Simulation summary

r2SCAN+rVV10 predicts that the reaction GaCl(g) → GaCl* (adsorption of a growth species) on H-covered GaN(0001)-2×2 with N adatoms (1.05 nm² cell) (remark: not checked against measurements; a bond of the slab itself opens) has an adsorption energy (negative if bound) of -1.76 eV.

r2SCAN+rVV10 predicts that AlCl3 on CH3-terminated Si(111), all top-layer Si dangling bonds capped by CH3 (coverage 0.87 per nm², intact) (remark: not checked against measurements) has an adsorption energy (against half a free Al2Cl6 molecule) of 0.11 eV.

rev-vdW-DF2 on r2SCAN+rVV10 geometries predicts that one Cl2 molecule on free-standing graphene with a ten-atom hole (two fused rings) whose 8 rim atoms each carry one H (remark: r2SCAN+rVV10 missed its lab check on the few such cases measured; the molecule can also react with the sheet) has an adsorption energy (in its physisorption well, negative if bound) of -0.410 eV.

rev-vdW-DF2//r2SCAN+rVV10 gives AlCl3 on α-SiO2(0001) (quartz) with 9.7 F/nm² (coverage 0.70 per nm², intact) (remark: not checked against measurements) an adsorption energy (against half a free Al2Cl6 molecule) of 0.12 eV.

RPBE-D3(0) on r2SCAN+rVV10 geometries gives one CO on free-standing 1L h-BN with a ring hexavacancy (6 edge atoms, one H each) (remark: r2SCAN+rVV10 missed its lab check on the few such cases measured) an adsorption energy (in its physisorption well on the way out, negative if bound) of -0.134 eV and an adsorption energy (in its physisorption well on the way in, negative if bound) of -0.121 eV.

ωB97M-V//r2SCAN+rVV10 gives AlMe3 adsorbed on bare α-Al2O3(1-102) (coverage 0.82 per nm², intact) (remark: not checked against measurements) an adsorption energy (against half a free Al2Me6 molecule) of -2.16 eV.

rev-vdW-DF2//r2SCAN+rVV10 predicts that AlCl3 adsorbed on hydroxylated monoclinic HfO2(-111), with 2.3 terminal OH and 2.3 bridging OH per nm² (coverage 0.76 per nm², intact) (remark: not checked against measurements) has an adsorption energy (against half a free Al2Cl6 molecule) of -2.32 eV.